Computed values

* Al diffusion along the Σ13 (510)[001] symmetric tilt grain boundary in fcc Cu: r2SCAN (remark: this method missed its lab check) segregation energy referenced to the solute's lowest-energy site in bulk Cu (negative values favor segregation) -0.18 eV